Zr3Si3N8 (space group #146)
functional: PET-OMAD-S (machine-learned potential)
ΔH_f: -1.24 eV atom⁻¹

TiTa (space group #164)
functional: r2SCAN meta-GGA
ΔH_f: 0.16 eV atom⁻¹

AgZnN (space group #194)
functional: DFT (PBEsol)
ΔH_f: 0.51 eV atom⁻¹

Li3AlGa2S3Se3 (space group #8)
functional: r2SCAN meta-GGA
remark: doubtful: it includes the strain energy of another functional's geometry
ΔH_f: -1.05 eV atom⁻¹

YNbN2Br2, two-dimensional crystal
functional: MACE-MPA-0 (machine-learned potential)
ΔH_f: -1.36 eV atom⁻¹

SrMnSn2 (space group #139)
functional: DFT-LDA
remark: not the ground state; doubtful
ΔH_f: -0.13 eV atom⁻¹

Al4GeO8 (space group #12)
functional: DFT (PBEsol)
ΔH_f: -2.82 eV atom⁻¹

SrGa2ZrO6 (space group #155)
functional: revPBE
remark: doubtful: it includes the strain energy of another functional's geometry
ΔH_f: -2.14 eV atom⁻¹

TaNb2N3 (space group #155)
functional: DFT (PBE)
remark: doubtful: it includes the strain energy of another functional's geometry
ΔH_f: -1.17 eV atom⁻¹

PbSiGe2 (space group P-4m2)
functional: rVV10
ΔH_f: 0.23 eV atom⁻¹

In3AlAs4 (space group #25)
functional: DFT (PBE)
ΔH_f: -0.30 eV atom⁻¹

MgCd2ZnO4 (space group #156)
functional: MACE-MPA-0 (machine-learned potential)
ΔH_f: -1.62 eV atom⁻¹

MgAg (space group #166)
functional: r2SCAN+rVV10
remark: doubtful: it includes the strain energy of another functional's geometry
ΔH_f: -0.08 eV atom⁻¹
measured: MgAg (B2, Pm-3m): formation enthalpy -37.6 kJ/mol

ZnCdTe2 (space group #123)
functional: DFT (PBEsol)
ΔH_f: -0.17 eV atom⁻¹

AuBiSe2 (space group P3m1)
functional: DFT (PBEsol)
ΔH_f: 0.02 eV atom⁻¹

Ca2LaIrO6 (space group #148)
functional: MACE-MPA-0 (machine-learned potential)
ΔH_f: -2.44 eV atom⁻¹

ScHfIr4 (space group #216)
functional: rev-vdW-DF2
remark: doubtful: it includes the strain energy of another functional's geometry
ΔH_f: -0.69 eV atom⁻¹

RbNi4In6 (space group #187)
functional: SCAN
remark: doubtful: it includes the strain energy of another functional's geometry
ΔH_f: -0.07 eV atom⁻¹

LuMn3Fe4O12 (space group #71)
functional: PBE+U
ΔH_f: -2.06 eV atom⁻¹

KCo2Mg9 (space group #191)
functional: optB88-vdW
ΔH_f: 0.07 eV atom⁻¹

ScLuO3 (space group #167)
functional: DFT (PBEsol)
ΔH_f: -3.39 eV atom⁻¹

BiAlO3 (space group #167)
functional: DFT-LDA
ΔH_f: -2.42 eV atom⁻¹

HoNiGe (space group #62)
functional: DFT (PBE)
ΔH_f: -0.81 eV atom⁻¹

GaB5N4P2 (space group #38)
functional: PET-MAD-S 1.6 (machine-learned potential)
remark: doubtful: it includes the strain energy of another functional's geometry
ΔH_f: -0.32 eV atom⁻¹